Task: estimate the AM05 result for CsGeO$_6$I (P312).
Answer: calculated min. direct gap 2.036 eV

Task: estimate the DFT (LDA) result for CuInSnTeSe$_3$ (P1).
Answer: calculated min. direct gap 0.275 eV

Task: estimate the B3PW91 result for MgZn$_7$S$_7$Se (P3m1) (at the lattice parameters of CdZn$_7$S$_7$Se).
Answer: calculated min. direct gap 3.178 eV and median of the optical transition energies 7.713 eV

Task: estimate the HSE06+D3(BJ) result for C$_6$Cl$_3$F$_3$ (C2/c).
Answer: calculated min. direct gap 4.942 eV

Task: estimate the MN12-SX result for MgCd2Te3 (Cc).
Answer: calculated min. direct gap 2.083 eV

Task: estimate the B1WC result for PbCu2SiTe4 (I222) (remark: doubtful).
Answer: calculated min. direct gap 0.879 eV and median of the optical transition energies 3.695 eV

Q: What does BLYP give for SrAg$_2$SnS$_4$ (I222) (uniaxially strained by -2.4% along [010]) (remark: doubtful: it relaxed to a cell whose proportions differ from the given one's by over 8%)?
A: The calculated min. direct gap is 0.961 eV.

Q: What does HISS give for double perovskite Sr$_2$AlNbO$_6$ ((111) in-plane biaxial strain of +0.75%)?
A: The calculated min. direct gap is 5.361 eV, the ΔE vs. the undeformed cell is 1.715 meV atom⁻¹ and the average in-plane stress (tensile positive) is 3.128 GPa.

Q: What does B3LYP give for Mg$_2$GeO$_4$ (I$\bar{4}$2d)?
A: The calculated min. direct gap is 5.493 eV.
Experimentally, Mg2GeO4 (spinel, Fd-3m) has an optical gap of 5.1 eV (film, spectroscopic ellipsometry).

Task: estimate the vdW-DF2 result for C$_4$SeS$_5$ (Pc) (pressurized to 2 GPa).
Answer: calculated min. direct gap 0.910 eV

Task: estimate the DD-PBE0 result for C$_{26}$H$_{18}$Se$_2$ (P$\bar{1}$).
Answer: calculated min. direct gap 3.725 eV

Q: What does rVV10 give for C$_6$H$_{16}$Al$_2$Cl$_4$N$_2$ (P$\bar{1}$) (pressurized to 1.5 GPa)?
A: The calculated min. direct gap is 5.540 eV.